First-principles data

HSE06 on r2SCAN+rVV10 geometries run on zinc blende ZnO with Mg on 75% of the cation sites, stress-free, one quasi-random Mg36Zn12O48 cell (remark: not checked against measurements) finished: total energy difference with respect to the wurtzite phase = 55.5 meV per formula unit
transition-state theory on r2SCAN+rVV10 run on amorphous Si3N4 with 4.3 NH2 and 4.3 NH per nm², tetrakis(dimethylamido)molybdenum adsorbed on a full inhibitor layer of acetic acid (bound by AcOH + NH2* → C2H3O2* + NH3; 4.3 per nm²), 1.16 nm² cell, gas at 10 Pa (remark: not checked against measurements; one patch of a glass that a learned potential made; the slab has a lower form; with estimated vibrations) finished: log10 of the equilibrium site occupancy (fraction of sites) by the intact molecule at 250 °C, neglecting reactions = -8.9
HSE06 on r2SCAN geometries run on amorphous In-Zn oxide (In:Zn = 5:1), In atom (bonded to 6 O; 3.61 Å from the defect) at interstitial H (charge +1; as a hydroxyl; nearest metals In at 2.4 Å, In at 2.5 Å, In at 2.6 Å, In at 2.8 Å and In at 3.3 Å) (remark: such values missed their lab check, which had only other elements; a learned potential made the glass) finished: ¹¹⁵In nuclear quadrupole coupling constant (C_Q) = -105 MHz
harmonic transition-state theory on RPBE//rev-vdW-DF2 run on reaction MoF6* + H* → MoF5* + HF* on Mo(110) precovered with 10.7 H per nm², 1.12 nm² cell (remark: a bond is so stretched that an adsorbate may be little more than its pieces; an adsorbed state may be short-lived; a ligand has nearly left the adsorbed molecule; may be too fast, as any rise to the separated fragments isn't counted) finished: log10 of the forward rate constant in s⁻¹ at 200 °C, per site at unit coverages = -2.3, log10 of the forward rate constant in s⁻¹ at 300 °C, per site at unit coverages = 0.3, log10 of the forward rate constant in s⁻¹ at 400 °C, per site at unit coverages = 2.1
rev-vdW-DF2//r2SCAN+rVV10 run on clean (100) surface of TiN, aniline adsorbed, 1.16 nm² cell (remark: not checked against measurements) finished: molecular ΔE_ads (negative for binding) = -1.16 eV
PBEsol + defect scattering theory run on Al3Nb [I4/mmm], W on Nb's site, D022 structure (remark: not checked against measurements; only the initial slope, as a whole at.% may add far less; may not be converged with the cell's size; spin-orbit coupling would change it) finished: Δρ0,avg/c in the dilute limit = 18.5 μΩ cm per at.%
r2SCAN+rVV10 run on Si27C18O45H54 model of porous organosilicate glass (SiCOH) with two methyls for every three silicon atoms, one CH4 molecule, at one cell's lowest site, centred 2.91 Å from the nearest atom of the undisturbed glass, closest contact H to H 2.51 Å, at rest (remark: the glass is a bond-switching model) finished: net Bader charge on the molecule = 0.00 e, longest intramolecular bond length = 1.092 Å, maximum atomic displacement of the glass = 0.13 Å, strain energy stored in the glass = 0.01 eV
HSE06 on r2SCAN geometries run on amorphous indium gallium zinc oxide with an atomic ratio of In:Ga:Zn = 2:1:1, Zn atom (bonded to 4 O; 3.19 Å from the defect) at an O vacancy holding one H (charge -1; as H on metal; the missing O was bonded to 2 In and 1 Ga; nearest metals In at 1.9 Å, Ga at 2.1 Å, In at 2.3 Å, Zn at 2.7 Å and Zn at 3.2 Å) (remark: such values missed their lab check; a learned potential made the glass; it may ionize in a larger cell; metals trap two of the electrons, and in HSE06 such forms are almost never as stable as charge +1) finished: C_Q (e²qQ/h) of ⁶⁷Zn = 33.0 MHz
ωB97X-D3(BJ) run on gaseous GeMeI3, name: triiodo(methyl)germane finished: zero-point energy EZP = 1.078 eV, lowest vibrational frequency in the harmonic approximation = 65 1/cm, max. harmonic vib. freq. = 3184 1/cm
one-shot HSE06 on r2SCAN+rVV10 orbitals and geometries run on I41/amd TiO2 (anatase) as a freestanding (001) slab 6 cation layers thick, 2×2 cell, with 3 NH3 taken up on each face per 57 Å² cell (remark: not checked against measurements; sensitive to the arrangement of H; one-shot gaps come out too wide in this compound; the k-mesh can miss a band edge) finished: electron affinity (EA) from the bulk conduction band minimum, higher-vacuum-level face = 2.22 eV, EA (bulk band edge, lower-vacuum-level surface) = 1.65 eV
r2SCAN run on InGaZnO4 in the amorphous state, O atom (neighbours Ga at 1.87 Å (which has 3 O), Zn at 1.98 Å (4 O), Zn at 2.01 Å (4 O), Zn at 2.11 Å (6 O); 2.68 Å from the defect) at an O vacancy (charge +1; the missing O was bonded to 1 In, 1 Ga and 1 Zn; nearest metals Ga at 1.7 Å, Zn at 2.1 Å, In at 2.2 Å, Zn at 2.8 Å and Zn at 3.0 Å) (remark: not checked against measurements; a learned potential made the glass; this form is never the stable one in HSE06) finished: ¹⁷O isotropic hyperfine coupling constant = -33.7 MHz, smallest-magnitude principal value of the ¹⁷O hyperfine tensor = -23.7 MHz, ¹⁷O hyperfine coupling Ayy (intermediate-magnitude principal value) = -23.9 MHz, ¹⁷O hyperfine principal value (largest in magnitude) = -53.4 MHz
r2SCAN run on antipolar o-ZrO2 (Pbca) with Ce substituted at 25% of the cation sites, stress-free, one quasi-random Zr24Ce8O64 cell finished: pseudocubic lattice parameter, shortest axis = 5.169 Å, middle pseudocubic lattice parameter = 5.202 Å, longest pseudocubic lattice parameter = 5.336 Å
ωB97M-V/SMD//B3LYP-D4 run on aqueous-phase oxidation by the HO2⁻ anion of the Si–H bond in SiGe modeled as a Si(GeH3)F2–H cluster, 3 further explicit waters, etchant at 1 mol/L, an alternative to the lowest path found, multistep oxidation (remark: this method missed its lab check; rough, as a constrained structure stands in for a saddle; probably too high, as this functional overestimates saddles with a long O-O bond) finished: Gibbs energy of activation at 25 °C taken as the largest increase from the reactants or any preceding minimum = 75.9 kJ mol⁻¹
BEEF-vdW on rescaled rev-vdW-DF2 geometries run on outward diffusion of O at the Si-terminated NiSi2(111) surface, 2.0 O atoms/nm², from its most stable site up to 2.58 Å deep to that on the surface (remark: not checked against measurements) finished: overall activation barrier Ea (not ZPE-corrected) = 0.97 eV
RPBE//rev-vdW-DF2 run on scission of CH2C* into CHC* and H* on γ-TiAl(110) terminated by Al finished: activation energy from the adsorbed reactant = 0.71 eV
ωB97M-V//r2SCAN+rVV10 run on amorphous HfO2 surface bearing 6.7 OH groups per nm², reaction Hf(NMe2)4 → HfC8H24N4(H)* (in which the surface's O-H bond parts, with what it took from the surface in brackets; Hf(NMe2)4 = tetrakis(dimethylamido)hafnium) at a full inhibitor layer of aniline (bound by aniline + OH* → C6H6N* + H2O; 4.2 per nm²), 1.19 nm² cell (remark: not checked against measurements; one patch of a glass that a learned potential made) finished: TS energy relative to separated reactants = 0.52 eV, activation energy Ea referenced to the adsorbed state = 1.35 eV, change in transition-state energy due to the inhibitor (inhibited − uninhibited, most favorable site on each) = 3.17 eV
optB86b-vdW run on a bilayer of WSSe (Se-W-S from the bottom) on MoSe2 midway between AbA BaB and AbA CbC stacking, sites lettered from the bottom, anions in capitals, strained to a common lattice (remark: not checked against measurements) finished: change in electrostatic potential from the bottom vacuum to the top vacuum = -682.4 mV
RPBE//rev-vdW-DF2 run on CH2CHC_ads on iridium (111) (remark: the same calculation in rev-vdW-DF2 missed its lab check) finished: ΔE_form (ref. CH4(g) and H2(g)) = 3.44 eV
DD-r2SCAN run on Si, Ca in an interstitial position (Ca_i), in its lowest form at each charge finished: defect relaxation volume in charge state +1 at EF = E_VBM = 21.6 Å^3, ΔV_rel (q = +1, EF = EC) = 18.9 Å^3, linear strain dependence of the formation energy under in-plane biaxial tension on (001), defect charge +1, Fermi level pinned at the valence band edge = -169 meV/%, lowest slope of formation energy vs. tensile strain among defect orientations, uniaxial stress along [110], charge +1, Fermi level at the valence band maximum = -81 meV/%, formation energy change per unit tensile strain under [110] uniaxial stress, highest value over orientations, q = +1, EF at the valence band maximum = -78 meV/%
LAK on r2SCAN geometries run on a-GaZnO (Ga:Zn = 1:5), 78 O atoms, defect-free, quenched sample 1 (remark: such values missed their lab check; a learned potential made the glass) finished: mean abs(C_Q) of O-17 over all sites = 2.81 MHz, mean absolute value of C_Q (e²qQ/h) for ¹⁷O at the 24 sites bound to 3 metal centres = 4.18 MHz, mean absolute value of C_Q (e²qQ/h) for ¹⁷O at the 53 sites bound to 4 metal centres = 2.21 MHz
rev-vdW-DF2//r2SCAN+rVV10 run on methylated amorphous SiO2 (a model of SiOCH), with 2.8 Si-CH3 and 1.4 OH per nm², reaction O-H* + Hf(MeCp)2Me(OMe) → O-Hf(MeCp)2Me* + MeOH (Hf(MeCp)2Me(OMe) = methoxo(methyl)bis(methylcyclopentadienyl)hafnium), 1.45 nm² cell (remark: r2SCAN+rVV10 missed its lab check on barriers; one patch of a glass that a learned potential made; the slab may have a lower form) finished: activation energy Ea referenced to the adsorbed state = 0.55 eV, TS energy relative to separated reactants = -0.45 eV
RPBE run on a single Ru adatom on Ru(0001) with Zn in a quarter of its top layer (remark: not checked against measurements; the added element's arrangement is assumed) finished: lowest-barrier direction's hop activation energy = 1.299 eV
HSE06 run on C [Fd-3m], Os on C's site, in its lowest form at each charge finished: ε(+/0) − Ev = 0.41 eV, pressure coefficient of ε(+1/0) − EV = 0 meV/GPa, ∂(E_CBM − ε(+1/0))/∂P = 6 meV/GPa
r2SCAN-D4//PBE0-D3(BJ) run on gas-phase reaction GaHF2 → GaHF + F (remark: not checked against measurements) finished: bond dissociation enthalpy, ΔH_298 = 523.8 kJ mol⁻¹
r2SCAN run on amorphous indium gallium zinc oxide with an atomic ratio of In:Ga:Zn = 3:1:2, O atom (bonded to 1 In, 2 Ga and 1 Zn; 2.94 Å from the defect) at an O vacancy holding one H (charge -1; as H on metal; the missing O was bonded to 2 In, 1 Ga and 1 Zn; nearest metals Zn at 1.9 Å, Ga at 2.0 Å, In at 2.1 Å, In at 2.4 Å and Ga at 3.4 Å) (remark: such values missed their lab check; a learned potential made the glass; it may ionize in a larger cell; metals trap two of the electrons, and in HSE06 such forms are almost never as stable as charge +1) finished: ¹⁷O quadrupolar coupling constant C_Q = 2.56 MHz, EFG asymmetry parameter η = 0.76
ωB97M-V/SMD//B3LYP-D4 run on aqueous-phase oxidation by the HO2⁻ anion of the Ge–H bond in SiGe modeled as a Ge(SiH3)3–H cluster, 3 further explicit waters, etchant at 1 mol/L, one-step oxidation (remark: this method missed its lab check) finished: complexation free energy at 25 °C (reactant complex minus separated reactants) = 23.7 kJ mol⁻¹, product-complex free energy at 25 °C, referenced to the free reactants = -325.4 kJ mol⁻¹
PBE0-D3(BJ)//ωB97X-D3(BJ) run on gaseous BHMe2, name: dimethylborane finished: vertical ionization energy = 11.03 eV, ionization energy (adiabatic) = 10.01 eV
HSE06 run on ZrO2 (polar orthorhombic, Pca2_1) co-doped with Y on 3.12% and Ga on 3.12% of cation sites, with charge-compensating vacancies on 1.56% of the O sublattice, stress-free, one quasi-random Zr30YGaO63 cell (remark: not checked against measurements) finished: theoretical energy gap (counting any defect levels) = 5.14 eV
PBE0-D3(BJ)//ωB97X-D3(BJ) run on the gas-phase dissociative electron attachment e⁻ + Si(iPr)F3 → SiF3⁻ + iPr (remark: not checked against measurements) finished: thermochemical threshold at 0 K = 1.52 eV
r2SCAN+rVV10//rev-vdW-DF2 run on elementary step CHNH* → CH* + NH* on CoAl(110) with mixed Al/Co termination (remark: not checked against measurements; the slab's lower magnetic state isn't used) finished: reaction energy at infinite separation of the adsorbed species = -0.29 eV
ωB97M-V//ωB97X-D3(BJ) run on gas-phase dissociation SiMe2(SiMe3)⁺ → SiMe2 + SiMe3⁺ (remark: not checked against measurements) finished: reaction energy for dissociation at 0 K = 2.37 eV
RPBE//rev-vdW-DF2 run on an adlayer of CHC on Si-terminated MnP-type RhSi(011) (axes b < a < c), 1.58 nm² cell (remark: not checked against measurements; the surface itself rearranges; at best metastable in rev-vdW-DF2) finished: mean reaction energy per adsorbate for forming the adlayer from CH4(g) and H2(g), at 12.6 nm⁻² = 5.03 eV